formula & symmetry & system & functional & remark & result \\
\hline
4H-silicon carbide & - & P at the C position complexed with a C vacancy, C(k) and C(k) sites, total magnetization 0 μ_B (q = +3) and 1 μ_B (q = +2) & HISS + one-dimensional multiphonon theory with HSE06 coupling & the pair isn't bound at some charges; the repulsion is overstated; such values missed their lab check badly, and real capture can be far faster & hole capture cross section by direct multiphonon emission at 300 K for the defect in charge state +2 1.7e-20 cm² \\
AlH(CH$_3$)$_2$* → Al(CH$_3$)$_2$* + H* on Al/Ir-terminated IrAl(110) with 7.8 preadsorbed CH$_3$ per nm² & - & cell cross-section 1.02 nm^2 & r2SCAN+rVV10//rev-vdW-DF2 & the same calculation in rev-vdW-DF2 missed its lab check on clean surfaces' barriers; the surface itself rearranges; the layer rearranges into a higher form than its reference, and a lower one may exist; any barrier to entering the layer is left out & E$_{TS}$ − E(gas-phase reactant) -0.21 eV \\
Rh(CH$_2$CHCH$_2$)(CO)$_2$* → Rh(CH$_2$CHCH)(CO)$_2$* + H* on Rh(211) precovered with 1.9 CH$_2$CHCH$_2$/nm² & - & cell cross-section 1.07 nm^2 & harmonic transition-state theory on RPBE//rev-vdW-DF2 & the layer rearranges into a higher form than its reference, and a lower one may exist; may be too fast, as any rise to the separated fragments isn't counted & log10 of the forward rate constant in s⁻¹ at 200 °C 9.0; log10 of the forward rate constant in s⁻¹ at 300 °C 9.6; log10 of the forward rate constant in s⁻¹ at 400 °C 10.0 \\
GaN (gallium(III) nitride) & - & Cd at the Ga position complexed with F at the N position, charge 0, spin 1/2, about C1 symmetry, nucleus: N with 3 Ga at 1.89 to 1.91 Å and 1 Cd at 2.16 Å, 3.82 Å from the atom with the most spin & r2SCAN on HSE06 geometries & this charge is never the stable one; in a test radical the isotropic part was over 25% off the all-electron value & a$_{iso}$(¹⁴N) 13.1 MHz; axial part b of the ¹⁴N hyperfine interaction (A∥ = a$_{iso}$ + 2b) 1.77 MHz \\
atomic H adsorbed on Al/Ni-terminated NiAl(110) precovered with 8.5 H per nm² & - & 1.64 nm² cell & r2SCAN+rVV10//rev-vdW-DF2 & the same calculation in rev-vdW-DF2 missed its lab check on clean surfaces & energy of formation from H$_2$(g) -0.07 eV \\
TS for H penetration into the Al/Ru-terminated RuAl(110) surface & - & 1.3 H atoms per nm², between the lowest-energy site up to 2.15 Å below the surface and the lowest-energy site 2.15–4.3 Å below it & rev-vdW-DF2 & - & z(H) − z(top atoms of clean surface) -2.93 angstrom; nearest H–Ru separation 1.70 angstrom; nearest H–Al separation 1.77 angstrom; atoms-in-molecules (AIM) charge of hydrogen -0.54 e \\
bare CoSi2(111), ending in a Si-Co-Si trilayer & - & Al atom (bonded to C and 2 Cl, and to Co of the surface) of intact adsorbed AlMeCl2, coverage 0.91 per nm² & PBEsol ΔSCF on r2SCAN+rVV10 geometries & not checked against measurements; at best metastable, as a reacted form is lower & core-level Al 2p3/2 binding-energy shift (relative to Al bonded to C and 2 Cl in gaseous AlMeCl2, after adding the adsorbate-free surface's work function) -2.76 eV \\
elementary step CH$_3$CH$_2$OH* → CH$_3$CH$_2$O* + H* on the Ru(0001) surface precovered by 3.1 Me-amd nm⁻² & - & 1.59 nm² cell, Me-amd: N,N'-dimethylacetamidinate & RPBE//rev-vdW-DF2 & the reactant is unbound in this method, so this means little & barrier height from the adsorbed reactant to the transition state 1.15 eV \\
reactant-side complex (gas-phase protolysis, AlH(CH$_3$)$_2$ + CH$_3$SH → AlH(CH$_3$S)(CH$_3$) + CH$_4$) & - & singlet state & ωB97X-D3(BJ) & - & entropy with respect to the infinitely separated reactants (298 K, 1 bar) -154.7 J/(mol K); Σq_Hirshfeld (atoms of reactant 1) -0.30 e \\
(001)-oriented monoclinic HfO$_2$ after surface hydroxylation (7.6 × 10¹⁴ OH/cm² in bridging sites) & - & N atom (bonded to 2 H and C, and to Hf of the surface; donating an H bond to O) of intact adsorbed aniline, surface concentration Γ = 0.95 nm⁻² & r2SCAN ΔSCF on r2SCAN+rVV10 geometries & not checked against measurements & N 1s CLS vs. N bonded to 2 H and C in gaseous benzenamine -0.33 eV; initial-state part of the N 1s shift (relative to N bonded to 2 H and C in gaseous aniline) 1.15 eV; final-state (screening) part of the N 1s shift (relative to N bonded to 2 H and C in gaseous aniline) -1.48 eV \\
a 5-atom Pt cluster on bare rutile TiO2(110) & - & lowest form found, unreacted with the surface & PBEsol & the same calculation in r2SCAN+rVV10 missed its lab check; the program warned about an electronic state; depends on the slab's thickness & binding energy per atom relative to free atoms (positive = bound) 4.52 eV \\
α-Al2O3 & R-3c & C on O's site next to Zn on Al's site, charge 0, spin 1/2, about C1 symmetry, nucleus: Al with 6 O at 1.83 to 1.98 Å, 2.89 Å from the atom with the most spin & PBEsol on HSE06 geometries & this charge is never the stable one; the isotropic part lacks core polarization & a$_{iso}$(²⁷Al) 24.0 MHz; ²⁷Al dipolar hyperfine coupling b (A$_∥$ = a$_{iso}$ + 2b) 1.80 MHz \\